Relaxed structures from a DFT study of these cases:
- a Si dangling bond (backed by two Si and one O) with added F near the interface of Hf0.5Zr0.5O2/SiO2 on Si(001)
- a Si dangling bond (backed by two Si and one O) near the interface of Hf0.5Zr0.5O2/SiO2 on Si(001)

They can include metastable forms and reference structures, such as a clean host or a free molecule. Learned potentials proposed many of the starting structures, and made any amorphous part.

A periodic cell (FH4Hf17O130Si122Zr16, charge +1), relaxed in r2SCAN:
290
Lattice="10.8885 0 0 0 10.8885 0 1.0861 -0.355 38.0228" pbc="T T T"
O 2.889 2.773 0.156
O 8.35 8.149 0.21
Si 9.486 9.313 0.234
Si 4.069 3.901 0.258
Si 1.628 1.769 0.4
Si 2.045 7.096 0.351
Si 4.149 9.429 0.399
Si 7.561 1.841 0.534
Si 7.236 7 0.483
Si 9.236 3.621 0.574
Si 0.285 8.212 1.507
Si 2.87 0.093 1.595
Si 5.733 2.833 1.611
Si 8.514 0.06 1.698
Si 3.075 5.515 1.695
Si 5.671 8.232 1.732
Si 0.141 2.803 1.839
Si 8.359 5.419 1.781
Si 4.351 1.415 2.922
Si 1.609 4.205 3.033
Si 9.828 6.862 2.955
Si 1.567 9.58 2.984
Si 7.069 9.609 3.04
Si 6.974 4.139 3.142
Si 4.38 6.846 3.119
Si 9.818 1.332 3.172
Si 3.032 2.801 4.296
Si 5.663 0.063 4.378
Si 8.385 2.727 4.428
Si 0.275 5.573 4.383
Si 2.948 8.239 4.372
Si 8.444 8.205 4.361
Si 0.285 -0.004 4.482
Si 5.697 5.51 4.516
Si 1.734 1.412 5.682
Si 9.752 4.199 5.691
Si 7.004 1.401 5.789
Si 4.305 4.126 5.785
Si 1.608 6.9 5.773
Si 7.095 6.871 5.808
Si 9.776 9.528 5.801
Si 4.307 9.583 5.77
Si 0.557 3.07 6.826
Si 8.307 -0.055 7.107
Si 5.646 2.751 7.144
Si 3.002 5.564 7.109
Si 5.677 8.211 7.141
Si 2.958 0.053 7.174
Si 8.417 5.469 7.179
Si 0.221 8.173 7.171
F 10.566 2.047 7.948
Si 4.328 1.396 8.537
Si 7.009 4.087 8.507
Si 1.685 4.247 8.491
Si 4.338 6.853 8.514
Si 1.563 9.546 8.512
Si 7.005 9.526 8.547
Si 9.756 6.826 8.553
Si 9.414 1.051 8.812
Si 2.949 2.783 9.842
Si 5.673 0.022 9.9
Si 5.65 5.443 9.883
Si 11.096 5.445 9.89
Si 2.945 8.187 9.872
Si 8.358 8.157 9.915
Si 8.248 2.705 9.969
Si 11.04 10.75 9.975
Si 1.536 1.387 11.097
Si 9.691 4.068 11.224
Si 1.579 6.816 11.242
Si 4.336 9.531 11.231
Si 4.307 4.097 11.298
Si 6.981 6.799 11.264
Si 6.956 1.333 11.383
Si 9.672 9.453 11.384
Si 2.947 0.084 12.43
Si 11.048 2.644 12.48
Si 8.336 5.443 12.613
Si 2.957 5.509 12.629
Si 5.632 2.726 12.733
Si 11.11 8.122 12.662
Si 5.668 8.176 12.666
Si 8.304 -0.058 12.759
Si 1.523 4.036 13.743
Si 1.657 9.603 13.787
Si 4.244 1.294 13.987
Si 9.766 1.307 13.971
Si 9.721 6.777 13.999
Si 7.004 4.11 14.081
Si 4.24 6.912 14.079
Si 6.98 9.466 14.209
Si 2.599 2.51 15.114
Si 10.936 5.156 15.131
Si 0.537 0.171 15.214
Si 8.716 2.945 15.245
Si 3.264 8.762 15.264
Si 5.076 10.389 15.294
Si 5.828 5.759 15.357
Si 8.227 7.833 15.509
O 1.524 1.397 15.646
O 9.851 4.045 15.719
O 7.041 6.757 15.804
H 0.855 5.787 16.196
O 3.041 3.331 16.437
O 8.164 2.168 16.565
O 11.187 10.229 16.604
H 5.35 -0.058 16.69
O 5.065 5.42 16.75
O 2.471 8.633 16.718
O 8.903 8.106 16.978
Si 1.274 9.347 17.586
O 6.473 3.592 17.878
Si 2.574 3.376 17.993
O 10.009 5.909 17.98
Si 7.837 2.734 18.055
O 1.05 3.973 18.088
Si 5.292 4.663 18.158
Si 9.772 7.497 18.226
O 11.215 8.228 18.259
O 9.212 3.477 18.533
O 2.66 1.886 18.584
O 3.812 4.202 18.669
Si 10.489 4.503 18.664
O 1.968 10.251 18.726
O 7.386 1.548 19.023
O 5.92 5.595 19.318
Si 2.063 0.756 19.563
O 8.981 7.733 19.642
O 11.449 1.264 19.921
O 6.633 10.101 20.003
O 10.736 4.788 20.222
Si 7.507 0.566 20.292
O 9.108 0.277 20.423
Si 6.377 5.232 20.835
O 2.937 0.592 20.902
Si 10.364 1.038 21.074
O 7.832 4.588 21.083
Si 9.203 8.024 21.233
Hf 5.99 8.834 21.354
O 5.298 4.179 21.472
O 6.368 6.708 21.525
O 10.405 8.975 21.526
O 7.084 1.221 21.694
O 3.27 5.768 21.705
Zr 9.728 4.491 21.845
O 10.018 2.431 21.899
O 4.137 8.255 21.926
O 9.346 6.632 22.108
O 7.872 8.624 22.057
O 2.87 3.152 22.197
Si 3.905 4.376 22.237
O 1.545 7.681 22.19
O 10.987 0.289 22.373
Si 3.018 7.191 22.415
O 5.382 10.311 22.615
Hf 3.163 1.055 22.818
Zr 0.678 9.234 23.139
O 11.312 4.811 23.172
O 2.563 9.983 23.31
Zr 7.596 6.671 23.375
Hf 6.584 0.871 23.587
O 4.907 1.972 23.621
O 1.592 1.823 23.757
O 3.848 4.605 23.895
O 6.469 5.04 23.85
Hf 10.432 1.558 23.983
O 8.414 1.991 24.036
O 8.867 4.891 23.962
O 3.342 7.209 24.088
O 5.876 7.64 24.085
Hf 1.853 3.834 24.209
Zr 4.425 9.217 24.169
O 11.48 7.842 24.718
Zr 10.44 6.032 24.787
O 8.739 7.482 24.841
O 10.626 10.644 24.794
O 6.251 10.164 24.928
Hf 5.039 5.947 25.024
O 3.715 0.341 25.101
Zr 7.52 3.635 25.063
O 10.994 3.092 25.296
O 1.403 5.482 25.507
O 6.586 1.693 25.591
Zr 4.545 2.23 25.79
O 2.7 3.025 25.95
O 5.592 4.047 25.969
Hf 2.151 7.327 26.064
O 3.71 8.772 26.087
O 6.715 6.285 26.356
O 3.775 6.054 26.565
O 8.625 9.759 26.589
O 9.791 6.002 26.666
Zr 6.821 -0.245 26.815
Hf 8.306 7.596 26.843
Hf 10.528 10.451 26.84
O 1.459 0.797 26.918
O 1.266 9.13 26.927
O 8.001 3.757 26.969
Zr 3.023 10.482 26.964
O 9.934 1.481 27.109
Hf 0.923 2.735 27.2
O 4.716 0.882 27.402
O 6.52 8.792 27.623
Zr 6.497 4.935 27.941
O 1.882 6.872 28.102
O 9.958 7.93 28.11
O 7.291 1.139 28.248
O 10.394 3.931 28.267
O 2.242 3.763 28.392
Hf 8.88 2.516 28.457
O 4.902 3.646 28.476
Zr 3.351 5.476 28.553
O 8.023 6.183 28.609
Hf 9.955 5.869 28.825
O 5.21 6.402 28.921
O 2.772 9.704 28.947
O 10.606 10.343 28.936
Zr 11.711 8.522 29.052
Zr 5.612 1.883 29.264
O 0.907 1.872 29.433
O 7.293 3.476 29.472
Hf 5.781 8.328 29.46
O 5.41 10.461 29.711
O 3.731 1.497 29.963
O 11.07 6.938 30.207
Hf 2.352 2.955 30.279
O 9.249 1.887 30.355
O 2.912 5.094 30.454
O 7.387 8.203 30.459
Hf 3.609 10.357 30.587
Zr 10.884 0.496 30.667
O 9.543 4.686 30.807
O 4.417 8.468 30.971
O 0.916 9.371 30.976
O 5.839 2.52 31.324
Zr 7.916 3.26 31.482
O 1.976 0.873 31.688
O 1.045 3.691 31.723
Si 10.576 4.518 32.027
Si 7.713 8.426 32.023
O 3.491 3.365 32.163
O 7.083 4.973 32.159
Hf 11.166 7.87 32.214
O 2.399 7.222 32.339
O 9.175 7.874 32.301
O 9.882 0.126 32.392
O 7.462 9.978 32.383
Si 4.834 2.605 32.601
Zr 2.513 5.185 32.55
O 7.793 1.728 32.738
O 11.222 5.824 32.713
O 3.227 9.849 32.775
O 6.507 7.623 32.86
Si 8.4 0.264 33.014
O 4.286 1.125 33.007
Hf 4.068 7.967 33.025
Si 2.77 0.487 33.074
O 9.766 3.609 33.146
O 4.74 5.963 33.054
Si 6.387 5.97 33.186
O 5.452 3.34 33.924
O 11.22 8.731 34.008
O 1.95 0.793 34.402
O 2.428 5.233 34.522
O 8.245 0.076 34.639
O 7.203 5.857 34.6
Si 9.996 3.459 34.796
O 3.419 7.657 34.899
O 11.521 2.902 35.15
O 8.808 2.528 35.344
O 9.276 7.491 35.335
O 3.499 2.576 35.424
Si 5.126 2.833 35.448
O 9.656 4.93 35.369
Si 10.77 8.169 35.436
Si 1.972 1.98 35.511
Si 8.507 6.081 35.549
Si 2.451 6.5 35.524
Si 7.82 1.268 35.637
O 6.21 1.61 35.631
O 11.838 7.026 35.855
O 5.456 3.858 36.683
O 10.809 9.277 36.666
O 1.889 1.304 36.992
O 2.901 5.932 36.989
O 8.183 0.808 37.141
O 7.896 6.022 37.062
H 5.895 9.654 37.224
H 10.834 3.709 37.286
O 4.155 7.94 37.946

A periodic cell (FH4Hf17O130Si122Zr16, charge +1), relaxed in HSE06:
290
Lattice="10.8885 0 0 0 10.8885 0 1.0861 -0.355 38.0228" pbc="T T T"
O 2.837 2.749 0.173
O 8.306 8.151 0.228
Si 9.454 9.298 0.244
Si 4.016 3.872 0.275
Si 1.574 1.75 0.404
Si 2 7.074 0.36
Si 4.098 9.416 0.415
Si 7.194 7 0.483
Si 7.497 1.826 0.563
Si 9.165 3.603 0.609
Si 0.238 8.181 1.519
Si 2.802 0.075 1.596
Si 5.657 2.807 1.643
Si 8.475 0.046 1.7
Si 3.02 5.485 1.709
Si 5.625 8.216 1.737
Si 0.089 2.788 1.845
Si 8.298 5.418 1.789
Si 4.234 1.405 2.944
Si 9.778 6.84 2.969
Si 1.523 9.55 2.988
Si 7.027 9.6 3.031
Si 6.909 4.138 3.137
Si 1.55 4.184 3.057
Si 4.333 6.825 3.12
Si 9.772 1.318 3.18
Si 5.577 0.042 4.326
Si 8.333 2.739 4.404
Si 2.913 2.76 4.367
Si 0.213 5.547 4.401
Si 2.906 8.211 4.38
Si 8.402 8.199 4.358
Si 0.248 -0.03 4.475
Si 5.636 5.492 4.528
Si 6.894 1.411 5.689
Si 9.712 4.166 5.707
Si 1.595 1.38 5.78
Si 4.231 4.109 5.789
Si 1.557 6.876 5.781
Si 7.055 6.868 5.789
Si 9.734 9.536 5.789
Si 4.28 9.564 5.757
Si 8.242 0.027 6.99
Si 0.223 2.832 7.046
Si 5.614 2.757 7.12
Si 2.904 5.494 7.133
Si 8.392 5.485 7.146
Si 5.672 8.215 7.135
Si 2.958 0.038 7.168
Si 11.084 8.183 7.177
Si 9.415 1.673 8.16
Si 4.335 1.384 8.525
Si 1.571 4.127 8.501
Si 6.975 4.127 8.468
Si 4.338 6.79 8.486
Si 9.759 6.807 8.541
Si 1.696 9.429 8.507
Si 7.046 9.569 8.508
F 10.323 0.484 9.072
Si 2.983 2.784 9.835
Si 5.708 0.026 9.875
Si 8.29 2.783 9.87
Si 11.118 5.447 9.894
Si 5.667 5.452 9.879
Si 3.039 8.115 9.899
Si 8.402 8.181 9.881
Si 0.518 10.544 10.166
Si 1.667 1.39 11.168
Si 9.719 4.08 11.203
Si 1.627 6.783 11.245
Si 7.027 6.813 11.236
Si 4.405 9.522 11.226
Si 7.054 1.334 11.296
Si 4.353 4.086 11.291
Si 9.747 9.415 11.391
Si 3.051 0.062 12.479
Si 11.069 2.63 12.457
Si 8.374 5.447 12.594
Si 3.004 5.485 12.632
Si 8.371 -0.059 12.72
Si 5.718 2.707 12.683
Si 11.172 8.079 12.675
Si 5.722 8.164 12.657
Si 1.559 4.01 13.722
Si 1.717 9.575 13.782
Si 4.348 1.297 14.003
Si 9.812 1.296 13.962
Si 9.763 6.751 13.998
Si 7.049 4.11 14.051
Si 4.288 6.905 14.071
Si 7.045 9.454 14.177
Si 2.655 2.498 15.094
Si 10.973 5.124 15.117
Si 0.594 0.151 15.187
Si 8.745 2.933 15.225
Si 5.877 5.751 15.343
Si 3.327 8.758 15.266
Si 5.156 10.372 15.29
Si 8.276 7.825 15.499
O 1.603 1.359 15.596
O 9.887 4.018 15.696
O 7.083 6.757 15.777
H 0.888 5.747 16.188
O 3.037 3.329 16.426
O 8.175 2.168 16.542
O 11.241 10.223 16.58
H 5.458 -0.109 16.69
O 5.124 5.403 16.737
O 2.533 8.645 16.719
O 8.941 8.099 16.971
Si 1.322 9.351 17.573
O 6.481 3.556 17.884
Si 7.858 2.72 18.039
Si 2.584 3.381 17.984
O 10.049 5.918 17.988
O 1.067 3.985 18.099
Si 5.319 4.646 18.149
Si 9.813 7.504 18.224
O 11.258 8.232 18.236
O 9.222 3.488 18.499
O 2.659 1.897 18.582
O 3.83 4.204 18.64
Si 10.5 4.503 18.667
O 1.993 10.261 18.719
O 7.439 1.526 19.007
O 5.944 5.567 19.316
Si 2.071 0.763 19.56
O 9.035 7.75 19.642
O 11.451 1.25 19.919
O 6.645 10.1 20.003
O 10.711 4.759 20.231
Si 7.521 0.561 20.293
O 9.117 0.271 20.454
Si 6.374 5.221 20.845
O 2.941 0.611 20.898
Si 10.378 1.035 21.084
O 7.82 4.576 21.117
Si 9.209 8.013 21.243
Hf 5.992 8.828 21.345
O 5.279 4.189 21.479
O 6.36 6.698 21.524
O 10.387 8.969 21.593
O 7.077 1.223 21.683
O 3.257 5.784 21.718
O 10.028 2.427 21.907
Zr 9.717 4.486 21.858
O 4.144 8.261 21.927
O 7.865 8.597 22.046
O 9.332 6.613 22.101
O 2.857 3.173 22.213
Si 3.891 4.393 22.247
O 1.554 7.711 22.198
O 11.013 0.295 22.378
Si 3.021 7.211 22.423
O 5.416 10.288 22.627
Hf 3.14 1.068 22.819
O 11.281 4.81 23.187
Zr 0.691 9.247 23.158
O 2.582 9.991 23.313
Zr 7.585 6.667 23.371
Hf 6.581 0.879 23.58
O 4.889 1.957 23.613
O 1.582 1.844 23.758
O 3.841 4.621 23.901
O 6.465 5.049 23.869
Hf 10.431 1.571 23.984
O 8.406 2.01 24.04
O 8.853 4.9 23.972
O 3.345 7.231 24.092
O 5.876 7.641 24.09
Hf 1.843 3.851 24.224
Zr 4.433 9.226 24.175
O 11.466 7.852 24.716
O 10.624 -0.229 24.794
Zr 10.424 6.047 24.786
O 8.722 7.471 24.834
O 6.231 10.187 24.946
Hf 5.035 5.953 25.038
O 3.702 0.354 25.113
Zr 7.503 3.645 25.072
O 10.997 3.09 25.306
O 1.383 5.503 25.499
O 6.571 1.713 25.573
Zr 4.534 2.226 25.772
O 2.7 3.032 25.948
O 5.581 4.05 25.979
Hf 2.145 7.341 26.067
O 3.695 8.796 26.08
O 6.698 6.295 26.374
O 3.757 6.068 26.568
O 8.616 9.774 26.585
O 9.783 6.018 26.66
Zr 6.822 -0.232 26.818
Hf 8.298 7.603 26.841
Hf 10.525 10.463 26.84
O 1.455 0.801 26.921
O 1.263 9.143 26.93
O 7.98 3.772 26.97
Zr 3.015 10.495 26.966
O 9.932 1.49 27.119
Hf 0.92 2.739 27.21
O 4.7 0.913 27.395
O 6.521 8.819 27.625
Zr 6.491 4.948 27.947
O 1.89 6.895 28.107
O 9.957 7.937 28.101
O 7.265 1.163 28.237
O 10.382 3.941 28.264
O 2.238 3.783 28.39
Hf 8.867 2.528 28.453
O 4.904 3.68 28.506
Zr 3.347 5.492 28.555
O 8.017 6.194 28.602
Hf 9.95 5.883 28.816
O 5.198 6.42 28.913
O 2.761 9.723 28.945
O 10.606 10.349 28.93
Zr 11.703 8.534 29.046
Zr 5.597 1.907 29.26
O 0.904 1.883 29.436
O 7.286 3.483 29.476
Hf 5.771 8.348 29.458
O 5.394 10.477 29.693
O 3.731 1.519 29.963
O 11.06 6.955 30.193
O 9.242 1.89 30.341
Hf 2.346 2.976 30.277
O 2.893 5.11 30.444
O 7.375 8.233 30.457
Hf 3.603 10.377 30.582
Zr 10.873 0.504 30.653
O 9.539 4.677 30.822
O 4.415 8.495 30.973
O 0.892 9.378 30.962
O 5.838 2.521 31.326
Zr 7.91 3.266 31.477
O 1.962 0.872 31.677
O 1.05 3.705 31.728
Si 10.576 4.519 32.036
Si 7.712 8.44 32.019
O 3.495 3.394 32.144
O 7.076 4.962 32.171
Hf 11.158 7.879 32.208
O 2.398 7.231 32.336
O 9.171 7.883 32.283
O 9.877 0.136 32.371
O 7.464 9.986 32.396
Zr 2.508 5.203 32.54
Si 4.821 2.618 32.593
O 7.806 1.739 32.722
O 11.227 5.833 32.695
O 6.512 7.627 32.848
O 3.22 9.863 32.77
Si 8.405 0.277 33.009
O 4.258 1.143 32.99
O 4.742 5.984 33.044
Hf 4.063 7.978 33.025
Si 2.75 0.495 33.066
O 9.778 3.618 33.162
Si 6.386 5.978 33.181
O 5.42 3.338 33.931
O 11.196 8.73 34.008
O 1.925 0.803 34.387
O 2.43 5.253 34.502
O 8.251 0.096 34.634
O 7.195 5.871 34.596
Si 9.988 3.463 34.811
O 3.422 7.664 34.897
O 11.509 2.906 35.172
O 8.8 2.531 35.349
O 9.271 7.484 35.342
O 3.48 2.554 35.432
O 9.634 4.929 35.383
Si 10.761 8.166 35.438
Si 1.951 1.97 35.516
Si 5.103 2.817 35.451
Si 2.452 6.508 35.516
Si 7.81 1.276 35.637
O 6.2 1.607 35.612
Si 8.492 6.084 35.554
O 11.84 7.033 35.842
O 5.421 3.822 36.704
O 10.793 9.257 36.681
O 1.857 1.283 36.987
O 2.883 5.932 36.982
O 8.146 0.825 37.148
O 7.867 6.031 37.058
H 5.836 9.634 37.233
H 10.742 3.669 37.307
O 4.104 7.925 37.982

A periodic cell (FH4Hf17O130Si122Zr16, charge -1), relaxed in HSE06:
290
Lattice="10.8885 0 0 0 10.8885 0 1.0861 -0.355 38.0228" pbc="T T T"
O 2.864 2.723 0.13
O 8.337 8.115 0.187
Si 4.038 3.849 0.295
Si 9.476 9.272 0.269
Si 1.608 1.724 0.421
Si 2.019 7.06 0.388
Si 4.117 9.391 0.432
Si 7.219 6.98 0.504
Si 7.516 1.803 0.591
Si 9.183 3.576 0.625
Si 0.255 8.157 1.55
Si 2.838 0.054 1.622
Si 8.496 0.02 1.718
Si 5.678 2.787 1.668
Si 3.039 5.463 1.723
Si 5.65 8.198 1.747
Si 0.115 2.76 1.849
Si 8.32 5.394 1.805
Si 4.274 1.383 2.984
Si 9.797 6.804 3
Si 1.542 9.537 3.009
Si 7.05 9.576 3.049
Si 1.569 4.154 3.068
Si 4.36 6.804 3.13
Si 9.796 1.298 3.196
Si 6.936 4.116 3.164
Si 5.642 0.034 4.372
Si 2.934 2.742 4.387
Si 8.356 2.712 4.437
Si 0.229 5.494 4.428
Si 2.927 8.187 4.385
Si 8.423 8.178 4.375
Si 5.659 5.475 4.548
Si 0.265 10.84 4.5
Si 4.308 9.546 5.749
Si 1.614 1.376 5.803
Si 6.981 1.368 5.775
Si 4.261 4.086 5.812
Si 9.742 4.108 5.761
Si 1.581 6.838 5.775
Si 7.075 6.848 5.816
Si 9.75 9.504 5.804
Si 8.365 0.03 7.119
Si 5.649 2.737 7.141
Si 0.228 2.769 7.125
Si 2.922 5.478 7.139
Si 5.67 8.203 7.146
Si 2.999 0.028 7.151
Si 8.409 5.453 7.171
Si 0.247 8.159 7.166
Si 4.326 1.398 8.535
Si 9.714 1.45 8.468
Si 1.582 4.124 8.503
Si 6.999 4.098 8.502
Si 4.312 6.807 8.497
Si 9.756 6.806 8.547
Si 1.664 9.527 8.489
Si 7.025 9.557 8.515
F 9.864 9.65 8.672
Si 10.95 10.758 9.714
Si 5.693 0.029 9.877
Si 8.345 2.743 9.863
Si 2.931 2.759 9.859
Si 5.642 5.439 9.871
Si 11.104 5.442 9.892
Si 2.99 8.179 9.869
Si 8.368 8.18 9.911
Si 1.496 1.309 11.007
Si 9.692 4.093 11.216
Si 1.586 6.835 11.222
Si 6.979 6.811 11.228
Si 4.361 9.544 11.223
Si 7.038 1.361 11.292
Si 4.304 4.095 11.269
Si 9.693 9.535 11.354
Si 2.943 0.101 12.384
Si 11.073 2.631 12.412
Si 2.962 5.517 12.605
Si 8.337 5.468 12.584
Si 5.684 8.181 12.647
Si 11.113 8.17 12.617
Si 8.319 -0.031 12.741
Si 5.675 2.728 12.656
Si 1.521 4.033 13.699
Si 1.679 9.612 13.758
Si 4.271 1.306 13.921
Si 9.791 1.336 13.939
Si 7.016 4.12 14.03
Si 9.729 6.809 13.953
Si 4.253 6.919 14.058
Si 6.993 9.483 14.178
Si 2.623 2.519 15.058
Si 10.932 5.169 15.07
Si 0.567 0.193 15.167
Si 8.73 2.974 15.196
Si 3.284 8.777 15.228
Si 5.084 10.403 15.244
Si 5.859 5.768 15.315
Si 8.236 7.849 15.473
O 1.571 1.399 15.62
O 9.843 4.083 15.706
O 7.061 6.765 15.79
H 0.838 5.788 16.156
O 3.048 3.332 16.409
O 8.168 2.211 16.537
H 5.35 -0.048 16.646
O 11.213 10.268 16.582
O 5.131 5.399 16.733
O 2.499 8.662 16.707
O 8.903 8.108 16.972
Si 1.295 9.377 17.539
Si 2.587 3.394 17.949
Si 7.866 2.736 18.027
O 6.476 3.558 17.96
O 10.042 5.942 18.017
O 1.07 3.999 18.095
Si 5.31 4.657 18.138
Si 9.793 7.532 18.201
O 11.228 8.271 18.24
O 9.223 3.501 18.523
O 2.657 1.919 18.585
O 3.822 4.215 18.641
Si 10.504 4.517 18.644
O 1.972 10.269 18.716
O 7.484 1.522 19.002
O 5.918 5.59 19.323
Si 2.061 0.774 19.53
O 9.029 7.769 19.65
O 11.445 1.268 19.919
O 6.655 10.109 20.011
O 10.722 4.755 20.226
Si 7.531 0.573 20.287
O 9.118 0.262 20.5
Si 6.366 5.223 20.832
O 2.928 0.621 20.884
Si 10.388 1.04 21.088
O 7.817 4.59 21.126
Si 9.207 8.014 21.241
Hf 5.999 8.821 21.325
O 5.281 4.188 21.485
O 6.351 6.694 21.536
O 10.373 8.972 21.633
O 7.067 1.24 21.675
O 3.259 5.79 21.724
Zr 9.725 4.491 21.831
O 10.033 2.426 21.924
O 4.153 8.265 21.95
O 9.337 6.614 22.107
O 7.858 8.586 22.052
O 2.851 3.181 22.213
Si 3.892 4.396 22.244
O 1.56 7.719 22.204
O 11.046 0.304 22.377
Si 3.024 7.214 22.43
O 5.437 10.274 22.622
Hf 3.13 1.071 22.789
O 11.281 4.809 23.19
Zr 0.698 9.255 23.165
O 2.595 9.999 23.316
Zr 7.585 6.654 23.364
Hf 6.583 0.878 23.565
O 4.881 1.941 23.605
O 1.592 1.847 23.767
O 3.845 4.618 23.901
O 6.466 5.037 23.876
Hf 10.438 1.577 23.98
O 8.411 2.001 24.045
O 8.854 4.898 23.982
O 3.345 7.227 24.1
O 5.88 7.628 24.109
Hf 1.846 3.852 24.223
Zr 4.445 9.222 24.171
O 11.47 7.856 24.723
O 10.631 -0.226 24.795
Zr 10.426 6.048 24.779
O 8.72 7.466 24.834
O 6.242 10.184 24.943
Hf 5.04 5.945 25.045
O 3.714 0.341 25.135
Zr 7.509 3.64 25.073
O 11.003 3.086 25.311
O 1.385 5.503 25.499
O 6.57 1.71 25.565
Zr 4.535 2.213 25.765
O 2.706 3.032 25.95
O 5.585 4.042 25.989
Hf 2.151 7.338 26.069
O 3.703 8.788 26.084
O 6.704 6.289 26.383
O 3.759 6.06 26.571
O 8.627 9.771 26.587
O 9.791 6.019 26.659
Zr 6.832 -0.232 26.812
Hf 8.306 7.596 26.84
Hf 10.538 10.46 26.843
O 1.468 0.795 26.925
O 1.273 9.14 26.937
O 7.989 3.767 26.972
Zr 3.028 10.487 26.975
O 9.944 1.485 27.124
Hf 0.933 2.734 27.214
O 4.713 0.915 27.401
O 6.526 8.823 27.626
Zr 6.501 4.941 27.954
O 1.901 6.894 28.111
O 9.964 7.935 28.105
O 7.276 1.162 28.233
O 10.393 3.939 28.262
O 2.248 3.781 28.391
Hf 8.879 2.525 28.459
O 4.914 3.685 28.523
Zr 3.358 5.489 28.564
O 8.027 6.189 28.605
Hf 9.961 5.88 28.821
O 5.209 6.422 28.914
O 10.617 10.346 28.932
O 2.774 9.72 28.958
Zr 11.71 8.528 29.056
Zr 5.61 1.904 29.267
O 0.917 1.881 29.435
O 7.301 3.48 29.48
Hf 5.78 8.35 29.462
O 5.412 10.482 29.702
O 3.741 1.517 29.959
O 11.073 6.945 30.19
O 9.258 1.884 30.339
Hf 2.359 2.975 30.281
O 2.903 5.104 30.446
O 7.384 8.227 30.457
Hf 3.621 10.378 30.595
Zr 10.888 0.499 30.66
O 9.556 4.671 30.82
O 4.43 8.495 30.973
O 0.891 9.37 30.968
O 5.848 2.521 31.326
Zr 7.924 3.262 31.489
O 1.972 0.862 31.673
O 1.061 3.695 31.73
Si 10.588 4.51 32.041
Si 7.725 8.428 32.021
O 3.508 3.386 32.142
O 7.087 4.959 32.167
Hf 11.173 7.874 32.231
O 2.412 7.222 32.336
O 9.185 7.868 32.27
O 9.889 0.134 32.37
O 7.484 9.974 32.394
Si 4.834 2.61 32.601
Zr 2.522 5.193 32.559
O 7.813 1.723 32.706
O 11.242 5.824 32.696
O 6.526 7.618 32.849
O 3.224 9.852 32.767
Si 8.418 0.268 33.017
O 4.27 1.125 32.962
O 4.756 5.977 33.043
Hf 4.072 7.968 33.041
Si 2.759 0.487 33.069
O 9.785 3.607 33.157
Si 6.401 5.969 33.191
O 5.435 3.324 33.933
O 11.194 8.73 34.013
O 1.935 0.794 34.384
O 2.456 5.248 34.505
O 8.261 0.089 34.634
O 7.211 5.861 34.596
Si 10.002 3.45 34.821
O 3.43 7.654 34.893
O 11.526 2.891 35.155
O 8.805 2.517 35.326
O 9.278 7.474 35.323
O 3.493 2.544 35.402
O 9.648 4.922 35.368
Si 1.968 1.954 35.531
Si 5.118 2.806 35.468
Si 2.464 6.498 35.537
Si 10.765 8.16 35.454
O 6.212 1.587 35.596
Si 8.504 6.074 35.572
Si 7.822 1.263 35.656
O 11.843 7.011 35.804
O 5.443 3.808 36.705
O 10.818 9.239 36.688
O 1.887 1.259 36.984
O 2.889 5.928 36.99
O 7.883 6.013 37.062
O 8.166 0.818 37.152
H 5.846 9.606 37.238
H 10.726 3.627 37.301
O 4.12 7.906 37.972
